Within r²SCAN, oxygen-deficient ferroelectric o-phase HfO2 (Pca2_1), uncompensated, O-site vacancy fraction 1.56% (monodomain (001) film under +2% biaxial epitaxial strain, Hf32O63 cell, long axis along 1, polarization (relative to fluorite) along 3) (remark: not checked against measurements) is found to have a C11 of 245 GPa, a C22 of 379 GPa, a C33 of 358 GPa, a C23 of 108 GPa, a C13 of 63 GPa and a C12 of 74 GPa.

H_i defect in amorphous In-Ga-Zn oxide, cation ratio In:Ga:Zn = 2:1:1 (171-atom supercell, sample 8) was studied in r²SCAN (remark: a learned potential made the glass; not checked against measurements; the RPA puts such levels lower in energy; the trap may ionise in a larger cell), where its EC − ε(+1/-1) with each charge state at its lowest-energy site equals -0.85 eV.

the reaction (Cp)* → cyclo[CCHCHCHCH]* + H* on N-terminated ε-TaN(10-11) was studied in RPBE//rev-vdW-DF2, where its transition-state energy relative to the adsorbed reactant equals 0.81 eV.

Within HSE, interstitial F in a stack of orthorhombic Hf0.5Zr0.5O2 between TiN(111) electrodes (interface 1, 1.1 Å from the electrode's surface plane, 6.3×10¹³ /cm²) (remark: one site in one model; the oxide holds a little charge at the Fermi level; run without spin; only its sign was checked against measurements) is found to have an electron injection barrier shift (positive = EWF increase) of -0.01 eV.